Computed values

r²SCAN molecular dynamics predicts that the recoil ejection of Cl from the surface of AlN(0001), with NH2 on three in four of the top Al atoms and NH3 on the rest, then modified (NH2 replaced by Cl: 1.0 per nm²) (1.00 nm² slab at 0 K, Cl launched along the outward normal from 0.22 Å below the top atom, 1 bond to substrate Al) (remark: not checked against measurements; it probably comes clear as an ion, and the cost of making it neutral is counted) has an estimated outward translational energy of the desorbed Cl atom after a recoil of 6.736 eV of 0.01 eV.